## ScTi<sub>3</sub>N<sub>4</sub> [Pm-3m, No. 221]
DFT-PBEsol results
remark: doubtful: it includes the strain energy of another functional's geometry
ScN–TiN mixing energy (Fm-3m endmembers as reference): 27.94 meV atom⁻¹

## ScTiN<sub>2</sub> [P4/mmm, No. 123]
rSCAN results
remark: doubtful: it includes the strain energy of another functional's geometry
ScN–TiN mixing energy (Fm-3m endmembers as reference): 32.96 meV atom⁻¹